Computed values

At the LDA level, arsenic on the germanium site (site 4 of 5) in Ge₅C in No. 164 (on 1 of 40 sublattice sites) shows a calculated energy of the lowest unoccupied state relative to the highest occupied state of 0.000 eV.

At the r2SCAN+D3(BJ) level, a Cu₂PdSc₄Mg(112̄0) slab in No. 166 (9.3 Å thick film) (remark: doubtful: it includes the strain energy of another functional's geometry) shows a surface formation energy of 1.5 J/m^2.

At the r2SCAN-L level, W substituting for Bi in PtBiSe in P213 (1 in 8) shows an average DOS within approximately ±0.4 eV of the Fermi level of 0.435 states/eV per atom.

According to r2SCAN+D3(BJ), W₂NbSe₆ in No. 8 has an average DOS within approximately ±0.4 eV of the Fermi level of 0.358 states/eV per atom.

At the TASK level, an ordered Ge₀.₅Si₀.₅O₂(010) slab in No. 65 (15.3 Å thick film) shows a calculated band gap of 4.0 eV.

At the HSE06 level, Cl substituting for Se (site 4 of 6) in CaAsSe3 in P1 (1 in 18) (remark: doubtful: the cell, or its vacuum, may be too small for this result) shows a calculated max. energy gap near E_F of 0.724 eV.

At the PBEsol level, AuV₄AsN₂ in No. 187 shows a calculated band gap of 0.0 eV.

According to LDA, an Al₂Ti(010) slab in No. 59 (3.7 Å thick film) has a work function φ of 3.9 eV.

At the HSE12 level, NiZrHf₂ in No. 123 shows a calculated band gap of 0.0 eV.

At the r²SCAN level, a neutral indium antisite on the arsenic site (site 4 of 7) in Ga₂In₅As₇ in No. 1 (pure-element reservoirs, 28-atom supercell) (remark: doubtful) shows an E_form of 2.3 eV.

According to MGGAC, tellurium on the lead site in tetragonal lead titanate (on 1 of 8 sublattice sites) has a calculated max. energy gap near E_F of 2.086 eV and a calculated energy of the lowest unoccupied state relative to the highest occupied state of 0.000 eV.

According to PBEsol, ZrPd2Zn2 in P4/mbm has a volume of 15 Å³ per atom.

According to HISS, a Pt₃FeV₂(010) slab in No. 65 (5.7 Å thick film) (remark: not the ground state; doubtful) has a work function φ of 4.8 eV.

According to MS0, the neutral lithium interstitial in Bi₂SrO₆ in No. 193 (pure-element reservoirs, 36-atom supercell) (remark: doubtful: it includes the strain energy of another functional's geometry) has an E_form of -2.6 eV.

At the PET-OMAD-S (machine-learned potential) level, a Nb₂Ta₂CN₃(112̄0) slab in No. 164 (7.7 Å thick film) shows a surface formation energy of 2.5 J/m^2.

According to PBEsol, platinum on the magnesium site in layered hexagonal MoMgN₂ (on 1 of 8 sublattice sites) has a ΔE_sub of 6.2 eV.

At the r²SCAN level, a 2D sheet of ordered In₀.₇₅Ga₀.₂₅Te₀.₂₅Se₀.₇₅ shows a mean nearest-neighbor separation of 2.618 Å, a thickness between the outermost atoms of 5.486 Å, a lattice constant a of 4.040 Å, a cell parameter along the b axis of 7.005 Å, a mean Se–neighbor distance (3 nearest neighbors) of 2.624 Å and a mean Te–neighbor distance (3 nearest neighbors) of 2.765 Å.

At the BEEF-vdW level, a double perovskite strontium yttrium tantalate(010) slab (11.7 Å thick film) (remark: doubtful: it includes the strain energy of another functional's geometry) shows a surface formation energy of 1.2 J/m^2.

At the HSE06 level, LaPd2GeSb in Cmme shows an average DOS within approximately ±0.4 eV of the Fermi level of 0.337 states/eV per atom.

At the r²SCAN level, a neutral zirconium vacancy (site 2 of 2) in Zr₃Hf₂YN₆ in No. 2 (36-atom supercell) shows an average DOS within approximately ±0.4 eV of the Fermi level of 0.244 states/eV per atom.

At the PBEsol level, a neutral oxygen vacancy (site 1 of 3) in Gd₄Sr₃O₉ in No. 146 (pure-element reservoirs, 32-atom supercell) shows an E_form of 6.0 eV.

At the HSE06 level, a neutral tin vacancy in SnCu₃ in No. 139 (tin-rich, 32 atoms/cell) (remark: doubtful: it includes the strain energy of another functional's geometry) shows an E_form of 0.8 eV.

According to DD-RSH-CAM+SOC, bismuth on the phosphorus site in magnesium germanium phosphide in No. 122 (on 1 of 20 sublattice sites) has a calculated max. energy gap near E_F of 1.842 eV and a calculated energy of the lowest unoccupied state relative to the highest occupied state of 1.842 eV. As measured, undoped MgGeP2 (sphalerite, F-43m) has a band gap of 2.0 eV.

At the HSE06 level, Sb substituting for Sn (site 2 of 2) in Sn3Si5 in I-42m (1 in 15) (remark: doubtful: it includes the strain energy of another functional's geometry) shows a ΔE_sub of 1.0 eV.